Ga2ScAl3N4P2 [Cm] / r²SCAN / ⟨d_NN⟩ for Al 1.902 Å / ⟨d_NN⟩ for Sc 2.071 Å